Computed values

NbTi3O8 (#65)
functional: AM05
mean density of states in a window of roughly ±0.4 eV centred on EF: 0.498 states/eV per atom